Task: estimate the DFT-r2SCAN result for brittle cleavage on a (111) plane containing an interstitial nitrogen layer in Cu (copper) [Fm-3m] (4.52 N atoms/nm² (1 per 4 primitive surface cells), charge-neutral supercell, cleaved between atomic layers 2.06 Å apart).
Answer: tensile stress across the cleavage plane when rigidly opened by 0.25 Å 18.0 GPa, tensile stress across the cleavage plane when rigidly opened by 0.45 Å 21.6 GPa, tensile stress across the cleavage plane when rigidly opened by 0.49 Å 21.8 GPa, tensile stress across the cleavage plane when rigidly opened by 0.65 Å 20.7 GPa, tensile stress across the cleavage plane when rigidly opened by 0.9 Å 17.1 GPa and tensile stress across the cleavage plane when rigidly opened by 1.4 Å 9.60 GPa

Q: What does DFT-r2SCAN give for (111) cleavage of CeO$_2$ (ceria) [Fm-3m] (CaF2 prototype, two O-terminated surfaces, initial interplanar distance 1.57 Å at the cleavage plane)?
A: The tensile stress across the cleavage plane when rigidly opened by 0.15 Å is 10.0 GPa, the tensile stress across the cleavage plane when rigidly opened by 0.3 Å is 14.0 GPa, the tensile stress across the cleavage plane when rigidly opened by 0.41 Å is 14.7 GPa, the tensile stress across the cleavage plane when rigidly opened by 0.45 Å is 14.6 GPa, the tensile stress across the cleavage plane when rigidly opened by 0.6 Å is 13.6 GPa and the tensile stress across the cleavage plane when rigidly opened by 0.8 Å is 11.3 GPa.

Q: What does DFT-r2SCAN give for cleavage through a sheet of interstitial O in the (111) plane of Al [Fm-3m] (3.63 O per nm² or 1 per 4 primitive cells of the plane, neutral cell, cut between atomic planes 2.30 Å apart)?
A: The tensile stress across the cleavage plane when rigidly opened by 2.2 Å is 1.76 GPa.

Task: estimate the DFT-r2SCAN result for cleavage fracture on a (10-10) plane decorated with Sc_Al substitutional defects in AlN (aluminum nitride) [P6$_3$mc] (WZ phase, Sc coverage of the plane 1.62 nm⁻² = 1 per 4 primitive surface cells, cell charge q = 0, interlayer distance at the cut 1.79 Å, both surfaces Al–N terminated).
Answer: tensile stress across the cleavage plane when rigidly opened by 0.25 Å 36.4 GPa, tensile stress across the cleavage plane when rigidly opened by 0.45 Å 42.5 GPa, tensile stress across the cleavage plane when rigidly opened by 0.65 Å 40.3 GPa, tensile stress across the cleavage plane when rigidly opened by 0.9 Å 33.4 GPa, tensile stress across the cleavage plane when rigidly opened by 1.4 Å 18.9 GPa and tensile stress across the cleavage plane when rigidly opened by 2.2 Å 6.18 GPa

Task: estimate the DFT-r2SCAN result for (100) cleavage of RuSi (ruthenium monosilicide) [Pm-3m] (fracture surfaces ending in Ru and Si layers respectively, originally 1.46 Å apart) (remark: r2SCAN probably overstates the clean faces' magnetism).
Answer: tensile stress across the cleavage plane when rigidly opened by 1.05 Å 31.1 GPa, tensile stress across the cleavage plane when rigidly opened by 1.4 Å 22.8 GPa, tensile stress across the cleavage plane when rigidly opened by 1.9 Å 12.8 GPa, tensile stress across the cleavage plane when rigidly opened by 2.6 Å 6.38 GPa and tensile stress across the cleavage plane when rigidly opened by 3.6 Å 2.50 GPa

Q: What does DFT-r2SCAN give for cleavage on the (0001) plane of MoP [P-6m2] (WC-type structure, cut between atomic planes 1.59 Å apart, with P outermost on one side and Mo on the other)?
A: The tensile stress across the cleavage plane when rigidly opened by 1.05 Å is 28.4 GPa, the tensile stress across the cleavage plane when rigidly opened by 1.4 Å is 18.3 GPa, the tensile stress across the cleavage plane when rigidly opened by 1.9 Å is 10.9 GPa, the tensile stress across the cleavage plane when rigidly opened by 2.6 Å is 5.34 GPa and the tensile stress across the cleavage plane when rigidly opened by 3.6 Å is 1.53 GPa.

Task: estimate the DFT-PBEsol result for cleavage fracture on a (0001) plane decorated with Ag_Co substitutional defects in Co (cobalt) [P6$_3$/mmc] (4.78 Ag atoms/nm² (1 per 4 primitive surface cells), charge-neutral supercell, cleaved between atomic layers 1.98 Å apart).
Answer: tensile stress across the cleavage plane when rigidly opened by 0.25 Å 26.0 GPa, tensile stress across the cleavage plane when rigidly opened by 0.45 Å 31.8 GPa, tensile stress across the cleavage plane when rigidly opened by 0.54 Å 32.2 GPa, tensile stress across the cleavage plane when rigidly opened by 0.65 Å 31.7 GPa, tensile stress across the cleavage plane when rigidly opened by 0.9 Å 26.9 GPa and tensile stress across the cleavage plane when rigidly opened by 1.4 Å 15.7 GPa

Task: estimate the DFT-r2SCAN result for (01-12) cleavage of Bi (bismuth) [R-3m] (A7 lattice, split between adjacent planes of atoms spaced 3.07 Å apart).
Answer: tensile stress across the cleavage plane when rigidly opened by 0.15 Å 3.73 GPa, tensile stress across the cleavage plane when rigidly opened by 0.3 Å 5.69 GPa, tensile stress across the cleavage plane when rigidly opened by 0.45 Å 6.50 GPa, tensile stress across the cleavage plane when rigidly opened by 0.55 Å 6.62 GPa, tensile stress across the cleavage plane when rigidly opened by 0.6 Å 6.59 GPa and tensile stress across the cleavage plane when rigidly opened by 0.8 Å 6.09 GPa

Task: estimate the DFT-r2SCAN result for (110) cleavage of NiAl (nickel monoaluminide) [Pm-3m] (both surfaces Ni–Al terminated, initial interplanar distance 2.02 Å at the cleavage plane).
Answer: tensile stress across the cleavage plane when rigidly opened by 1.05 Å 20.3 GPa, tensile stress across the cleavage plane when rigidly opened by 1.4 Å 14.0 GPa, tensile stress across the cleavage plane when rigidly opened by 1.9 Å 5.65 GPa, tensile stress across the cleavage plane when rigidly opened by 2.6 Å 1.93 GPa and tensile stress across the cleavage plane when rigidly opened by 3.6 Å 0.77 GPa

Task: estimate the DFT-r2SCAN result for cleavage on the (311) plane of MgAl2O4 [Fd-3m] (spinel structure, a cut that shares one atomic plane's atoms between the two sides, with O outermost on both sides) (remark: this cut was chosen for its relaxed work, and a flat one may break fewer bonds).
Answer: tensile stress across the cleavage plane when rigidly opened by 0.15 Å 23.8 GPa, tensile stress across the cleavage plane when rigidly opened by 0.3 Å 34.9 GPa, tensile stress across the cleavage plane when rigidly opened by 0.45 Å 38.7 GPa, tensile stress across the cleavage plane when rigidly opened by 0.51 Å 39.0 GPa, tensile stress across the cleavage plane when rigidly opened by 0.6 Å 38.5 GPa and tensile stress across the cleavage plane when rigidly opened by 0.8 Å 34.9 GPa

Q: What does DFT-r2SCAN give for (10-10) cleavage of SiC (silicon carbide) [P6$_3$mc] (4H, initial layer spacing at the cut 0.89 Å, two (Si+C)-terminated surfaces)?
A: The tensile stress across the cleavage plane when rigidly opened by 0.15 Å is 33.5 GPa, the tensile stress across the cleavage plane when rigidly opened by 0.3 Å is 49.5 GPa, the tensile stress across the cleavage plane when rigidly opened by 0.45 Å is 55.5 GPa, the tensile stress across the cleavage plane when rigidly opened by 0.54 Å is 56.3 GPa, the tensile stress across the cleavage plane when rigidly opened by 0.6 Å is 56.0 GPa and the tensile stress across the cleavage plane when rigidly opened by 0.8 Å is 52.4 GPa.

Q: What does DFT-r2SCAN give for (100) cleavage of Ir (iridium) [Fm-3m] (split where the atomic layer spacing is 1.92 Å)?
A: The tensile stress across the cleavage plane when rigidly opened by 0.15 Å is 27.9 GPa, the tensile stress across the cleavage plane when rigidly opened by 0.3 Å is 42.2 GPa, the tensile stress across the cleavage plane when rigidly opened by 0.45 Å is 47.9 GPa, the tensile stress across the cleavage plane when rigidly opened by 0.52 Å is 48.5 GPa, the tensile stress across the cleavage plane when rigidly opened by 0.6 Å is 47.9 GPa and the tensile stress across the cleavage plane when rigidly opened by 0.8 Å is 42.8 GPa.

Task: estimate the DFT-r2SCAN result for brittle cleavage on a (0001) plane containing an interstitial boron layer in Ru (ruthenium) [P6$_3$/mmc] (3.95 B atoms/nm² (1 per 4 primitive surface cells), charge-neutral supercell, cleaved between atomic layers 2.13 Å apart).
Answer: tensile stress across the cleavage plane when rigidly opened by 0.25 Å 29.1 GPa, tensile stress across the cleavage plane when rigidly opened by 0.45 Å 36.9 GPa, tensile stress across the cleavage plane when rigidly opened by 0.59 Å 38.1 GPa, tensile stress across the cleavage plane when rigidly opened by 0.65 Å 37.9 GPa, tensile stress across the cleavage plane when rigidly opened by 0.9 Å 34.0 GPa and tensile stress across the cleavage plane when rigidly opened by 1.4 Å 21.1 GPa

Q: What does DFT-r2SCAN give for cleavage on the (110) plane of AuAl2 [Fm-3m] (fluorite-type structure, cut between atomic planes 2.12 Å apart, with Au and Al outermost on both sides)?
A: The tensile stress across the cleavage plane when rigidly opened by 0.15 Å is 9.47 GPa, the tensile stress across the cleavage plane when rigidly opened by 0.3 Å is 15.2 GPa, the tensile stress across the cleavage plane when rigidly opened by 0.45 Å is 18.0 GPa, the tensile stress across the cleavage plane when rigidly opened by 0.6 Å is 18.8 GPa, the tensile stress across the cleavage plane when rigidly opened by 0.8 Å is 18.2 GPa and the tensile stress across the cleavage plane when rigidly opened by 1.05 Å is 15.7 GPa.

Task: estimate the DFT-r2SCAN result for (001) cleavage of TaAl$_3$ (tantalum trialuminide) [I4/mmm] (D022 structure, cut between atomic planes 2.12 Å apart, with Al outermost on one side and Ta and Al on the other).
Answer: tensile stress across the cleavage plane when rigidly opened by 1.05 Å 25.9 GPa, tensile stress across the cleavage plane when rigidly opened by 1.4 Å 18.5 GPa, tensile stress across the cleavage plane when rigidly opened by 1.9 Å 9.46 GPa, tensile stress across the cleavage plane when rigidly opened by 2.6 Å 3.19 GPa and tensile stress across the cleavage plane when rigidly opened by 3.6 Å 0.73 GPa

Q: What does DFT-r2SCAN give for cleavage on the (-111) plane of Ga2O3 [C2/m] (β-gallia-type structure, axes b < c < a, β = 104°, cut between atomic planes 0.30 Å apart, with O outermost on both sides)?
A: The tensile stress across the cleavage plane when rigidly opened by 0.15 Å is 22.5 GPa, the tensile stress across the cleavage plane when rigidly opened by 0.3 Å is 31.8 GPa, the tensile stress across the cleavage plane when rigidly opened by 0.45 Å is 33.9 GPa, the tensile stress across the cleavage plane when rigidly opened by 0.6 Å is 32.0 GPa, the tensile stress across the cleavage plane when rigidly opened by 0.8 Å is 27.4 GPa and the tensile stress across the cleavage plane when rigidly opened by 1.05 Å is 21.2 GPa.